Computed values

When initially clean InP(110) after adsorption of 1.4 F atoms per nm² (surface area of 1.47 nm² per cell) is calculated with r2SCAN+rVV10 (remark: from a provisional projection), the pre-modification mean ICOHP of the back bonds to P that survive, at surface In that becomes bonded to 1 added F is -4.89 eV and the mean ICOHP of the intact In–P back bonds after modification, for surface In bonded to 1 added F is -4.34 eV.